Computed values

HSE06 on r2SCAN geometries predicts that a Ga atom (bonded to 5 O; 3.32 Å from the defect) at an O vacancy with one H 2.5 Å away (charge -1; as H on metal; the missing O was bonded to 3 Ga; the metals nearest to the vacant site are Ga at 1.1 Å, Ga at 1.6 Å, Ga at 2.5 Å, Ga at 3.1 Å and Ga at 3.4 Å) in amorphous form of Ga₂O₃ (remark: such values missed their lab check; a learned potential made the glass; metals trap two of the electrons) has a C_Q(⁷¹Ga) of -15.4 MHz.

r2SCAN gives a Ga atom (bonded to 5 O; 3.46 Å from the defect) at an O vacancy holding one H (charge -1; as H on metal; the missing O was bonded to 3 Ga; nearest metals Ga at 1.8 Å, Ga at 1.8 Å, Ga at 2.5 Å, Ga at 3.4 Å and Ga at 3.7 Å) in amorphous Ga-Zn-O with Ga:Zn = 5:1 (remark: such values missed their lab check; a learned potential made the glass; metals trap two of the electrons) a C_Q(⁷¹Ga) of -12.1 MHz and a quadrupolar asymmetry parameter ηQ of 0.65.